PET-MAD-S 1.6 (machine-learned potential) run on Na2RbS3 (Amm2) finished: lowest optical phonon at the zone centre (negative if imaginary) = 23.12 cm⁻¹
MACE-MPA-0+D3(BJ) (machine-learned potential) run on bismuth tellurochloride (BiTeCl) (P6_3mc), [0001] axis strained by +1.5%, remaining dimensions unchanged finished: lowest optical phonon at the zone centre (negative if imaginary) = 22.19 cm⁻¹
PET-MAD-S 1.6 (machine-learned potential) run on TaNbN2 (Imm2) finished: lowest optical phonon at the zone centre (negative if imaginary) = 188.9 cm⁻¹
MACE-MPA-0 (machine-learned potential) run on LaBiRu2O6 (R3) finished: lowest optical phonon at the zone centre (negative if imaginary) = 72.41 cm⁻¹